Crystal, Space group, Theory, Shear modulus [GPa], Young's modulus [GPa], Poisson ratio, Density [g/cm³], Hydrostatic bulk modulus [GPa], Universal anisotropy index, observed
(NH4)2Mg3(HPO4)4·8H2O, P-1, r²SCAN+rVV10, 23.8, 61.8, 0.30, 2.09, 50.7, 0.52, "density 2.03 g/cm³ (hannayite, calculated from X-ray cell)"